crystal & system & functional & remark & Arrhenius activation energy of the reaction from the adsorbed state at 250 °C [eV] & log10 of the first-order rate constant for reaction of the adsorbed species, in s⁻¹, at 250 °C & base-10 logarithm of the reverse rate coefficient in s⁻¹ at 250 °C & log10 of the probability of reaction per gas-surface collision at 250 °C \\
\hline
amorphous SiO2 with 4.1 OH per nm² & reaction O-H* + Ti(NMe2)4 → O-Ti(NMe2)3* + HNMe2 (Ti(NMe2)4 = tetrakis(dimethylamido)titanium) at a full inhibitor layer of bis(dimethylamino)dimethylsilane (bound by SiMe2(NMe2)2 + H* → SiC4H12N* + C2H7N; 2.1 per nm²), less one molecule per cell,, 1.45 nm² cell, gas at 10 Pa & transition-state theory on optB88-vdW//r2SCAN+rVV10 & not checked against measurements; one patch of a glass that a learned potential made; the reference layer relaxed to a lower form; the slab has a lower form; with estimated vibrations & 0.01 & 11.7 & 7.7 & 0.0 \\